Calculated properties

When CdZnGe2Sb4 (I-4) is calculated with DFT (PBEsol), the volume is 29.5 Å³/atom.